First-principles data

| formula | space group | system | method | result |
|---|---|---|---|---|
| IrBiSe | P21/c | (001) surface, 9.5 Å film | PET-MAD-S 1.6 (machine-learned potential) | surface energy σ 0.8 J m-2 |
| (0001) W₅Ta₂ surface | No. 166 | 19.3 Å thick layer | LDA | workfunction 4.4 eV |